a (100) superlattice of rutile TiO2 and GeO2, 5 and 1 cation planes in turn, stress-free, space group P2/m, the ideal rutile cell's axes
functional: PBEsol
remark: the same calculation in r2SCAN+rVV10 missed its lab check; undoped rutile TiO2 comes out much too soft
soft-mode frequency ω$_s$ in the a direction: 143 cm^-1
soft-mode wavenumber along b: 143 cm^-1
soft-mode frequency (E ∥ c): 61 cm^-1
fractional soft-mode contribution to ε$_{ion}$ along a: 0.18
ratio of the soft-mode dielectric strength to the ionic permittivity along b: 0.51
soft-mode share of the c-axis lattice permittivity: 0.56

hydroxylated m-HfO$_2$($\bar{1}$11) with terminal and bridging OH coverages of 2.3 and 2.3 nm⁻², Hf atom (in C13H17Hf; bonded to 11 C, and to O of the surface) of the adsorbed product of the step O-H* + Hf(MeCp)2Me(OMe) → O-Hf(MeCp)2Me* + MeOH, θ = 0.76 nm⁻²
functional: PBEsol ΔSCF on r2SCAN+rVV10 geometries
remark: its lab check passed, but had no case like this; the product may have lower forms; less sure for a transition metal in a compound
binding energy offset of the hafnium 4f7/2 photoemission peak from the substrate's own peak: -0.65 eV

Ti5Si3 [P63/mcm], Sn migration by the vacancy mechanism, on Ti's site, paired with a vacancy of Ti
functional: optB86b-vdW on r2SCAN geometries
remark: not checked against measurements; an upper bound; activation energies built on it missed their lab check
diffusion barrier along [001]: 2.50 eV
upper bound on the 3D migration barrier: 3.51 eV
E$_{saddle}$,max (solute hops) − E$_{min}$ (solute–vacancy pair): 0.78 eV

amorphous InGaZnO4 (cooled at 270 K/ps), O atom (neighbours Ga at 1.87 Å (which has 4 O), Zn at 2.01 Å (4 O), Zn at 2.08 Å (4 O), In at 2.30 Å (6 O)), defect-free, quenched sample 5
functional: r2SCAN ΔSCF
remark: not checked against measurements; a learned potential made the glass
O 1s core-level binding energy shift relative to the O average in the defect-free film: 0.57 eV

substitutional chlorine impurity (Cl_O) in amorphous In-Ga-Zn-O of composition In:Ga:Zn = 1:2:1, oxygen position formerly bound to zinc at 1.93, 1.94 and 2.01 Å and gallium at 2.02 Å, Fermi level at the bottom of the conduction band, relative to half a molecule each of Cl$_2$ and O$_2$
functional: HSE06
remark: a learned potential made the glass; not checked against measurements; one site in one model
defect formation energy, q = +1: 0.84 eV
defect formation energy, q = -1: 3.15 eV

Sn(NMe2)4 adsorbed on α-cristobalite SiO2(101) with 4.9 single silanols per nm², molecular adsorption, coverage 0.61 nm⁻²
functional: r2SCAN+rVV10
remark: this method missed its lab check
adsorption energy, defined as E(adsorbate/surface) − E(surface) − E(free adsorbate): -1.36 eV

gas-phase reaction WO(NMe2)4 → W(O)H(NMe2)3 + MeN=CH2
functional: transition-state theory on r2SCAN-D4//PBE0-D3(BJ)
remark: not checked against measurements
log10 k∞ (s⁻¹) at 200 °C: -5.7
log10 k∞ (s⁻¹) at 300 °C: -2.5
log10 k∞ (s⁻¹) at 400 °C: -0.3

Si0.5Ge0.5(100)-(2×1), with one H on each dimer atom, after replacing 0.8 H per nm² by Cl, removal of one surface atom as SiCl(g), 1.23 nm² cell
functional: HSE06//r2SCAN+rVV10
remark: not checked against measurements; an upper bound; one random arrangement of the alloy
ΔE$_{rem}$ (minimum over sites found, any ligands supplied by the surface): 5.52 eV

Ni$_2$Al$_3$ [P$\bar{3}$m1], Cl substituting for Ni in an off-center position
functional: PBEsol
remark: not checked against measurements
defect formation energy relative to the lowest-energy Cl site at the Ni-rich limit where a native defect becomes spontaneous: 0.00 eV
defect formation energy relative to the lowest-energy Cl site at the Al-rich limit where a native defect becomes spontaneous: 0.00 eV
formation energy relative to the most stable Cl site, at the midpoint of the chemical potential range: 0.00 eV

clean (0001) surface of ruthenium, surface Ru atom (bonded to H and 9 Ru, and to Si of the adsorbate; 0.1 Å above the adsorbate-free surface's top heavy atom; one of 4 alike) beside reacted Si2H6 (split into H2Si2 (on Ru) and 4 × H (on Ru)), θ = 0.99 nm⁻²
functional: PBEsol ΔSCF on r2SCAN+rVV10 geometries
remark: its lab check passed, but had no case like this; other products may be lower
Ru 3d5/2 XPS peak position on a Fermi-referenced binding-energy scale calibrated with one measured line: 279.62 eV
binding energy offset of the ruthenium 3d5/2 photoemission peak from the substrate's own peak: -0.37 eV

gas-phase reaction HfI4 + SiH3NHSiH3 → Hf(N(SiH3)2)I3 + HI, second reactant: a molecular model of an imide bridge; surface modeled: silicon nitride
functional: r2SCAN-D4//ωB97X-D3(BJ)
remark: not checked against measurements; the new group bends back onto the metal, which a surface may not allow
enthalpy of reaction at 298 K: 39.4 kJ mol⁻¹

Mo_i in amorphous GeO$_2$, charge q = +3, E$_F$ − E$_{VBM}$ = E$_g$/2, mean of the per-cell minimum-energy sites
functional: r2SCAN
remark: not checked against measurements; a learned potential made the glass
solution energy referenced to bulk Mo: 0.32 eV
solution energy (atomic Mo reference): -5.29 eV